Simulation summary

A surface Ru atom (bonded to H, O and 9 Ru; 1.1 Å below the adsorbate-free surface's top heavy atom; one of 2 alike) beside reacted HI (split into I (on Ru) and H (on Ru)) on Ru(0001)-(2×2) with 0.25 ML of O in hcp sites (coverage 0.99 per nm²) was studied in r2SCAN ΔSCF on r2SCAN+rVV10 geometries (remark: its lab check passed, but had no case like this; other products may be lower), where its Fermi-referenced Ru 3d5/2 XPS binding energy calibrated to a single measured peak equals 280.08 eV, its Ru 3d5/2 relative binding energy (substrate line set to zero) equals 0.09 eV, its Ru 3d5/2 XPS shift due to initial-state effects, measured from the substrate's own peak equals 0.15 eV and its final-state component of the Ru 3d5/2 CLS (referenced to the substrate line) equals -0.06 eV.